[scalar-relativistic CCSD(T)] an isolated pair of neutral V and Ir atoms, lowest electronic state found, relative to the separate atoms (remark: not checked against measurements; lacks spin-orbit coupling, which matters here; less sure, as one determinant describes the pair poorly): potential energy of interaction with the atoms 1.8 Å apart = -3.419 eV
[scalar-relativistic r²SCAN] single gas-phase pair of neutral Cr and Fe atoms, lowest-energy state found, with respect to the isolated atoms (remark: not checked against measurements): potential energy of interaction with the atoms 1.8 Å apart = -0.040 eV, potential energy of interaction with the atoms 2 Å apart = -0.662 eV
[scalar-relativistic CCSD(T)] single gas-phase pair of neutral Zr and Os atoms, lowest-energy state found, with respect to the isolated atoms (remark: not checked against measurements; less sure, as one determinant describes the pair poorly): potential energy of interaction with the atoms 0.8 Å apart = 627.9 eV
[scalar-relativistic Hartree-Fock] single gas-phase pair of neutral Mg and Mn atoms, lowest-energy state found, with respect to the isolated atoms (remark: not checked against measurements): potential energy of interaction with the atoms 0.45 Å apart = 847.3 eV, potential energy of interaction with the atoms 0.5 Å apart = 622.2 eV, potential energy of interaction with the atoms 0.6 Å apart = 365.1 eV, potential energy of interaction with the atoms 0.7 Å apart = 233.3 eV, potential energy of interaction with the atoms 0.8 Å apart = 154.2 eV, potential energy of interaction with the atoms 0.9 Å apart = 101.9 eV
[scalar-relativistic LDA] single gas-phase pair of neutral Cr and Co atoms, lowest-energy state found, with respect to the isolated atoms (remark: not checked against measurements): potential energy of interaction with the atoms 0.5 Å apart = 1085.5 eV, potential energy of interaction with the atoms 0.6 Å apart = 547.0 eV, potential energy of interaction with the atoms 0.7 Å apart = 293.5 eV, potential energy of interaction with the atoms 0.8 Å apart = 165.6 eV, potential energy of interaction with the atoms 0.9 Å apart = 94.68 eV, potential energy of interaction with the atoms 1 Å apart = 52.90 eV
[scalar-relativistic PBE0] single gas-phase pair of neutral Be and Cl atoms, lowest-energy state found, with respect to the isolated atoms (remark: not checked against measurements): potential energy of interaction with the atoms 0.3 Å apart = 769.3 eV, potential energy of interaction with the atoms 0.35 Å apart = 540.8 eV, potential energy of interaction with the atoms 0.4 Å apart = 387.8 eV, potential energy of interaction with the atoms 0.45 Å apart = 284.3 eV, potential energy of interaction with the atoms 0.5 Å apart = 213.4 eV, potential energy of interaction with the atoms 0.6 Å apart = 129.1 eV
[scalar-relativistic PBE0] single gas-phase pair of neutral F and Mg atoms, lowest-energy state found, with respect to the isolated atoms (remark: not checked against measurements): potential energy of interaction with the atoms 1.5 Å apart = -3.480 eV
[scalar-relativistic Hartree-Fock] single gas-phase pair of neutral O and Rh atoms, lowest-energy state found, with respect to the isolated atoms (remark: not checked against measurements): potential energy of interaction with the atoms 1 Å apart = 40.24 eV, potential energy of interaction with the atoms 1.1 Å apart = 23.38 eV, potential energy of interaction with the atoms 1.2 Å apart = 12.97 eV, potential energy of interaction with the atoms 1.3 Å apart = 6.718 eV, potential energy of interaction with the atoms 1.4 Å apart = 3.211 eV, potential energy of interaction with the atoms 1.5 Å apart = 1.469 eV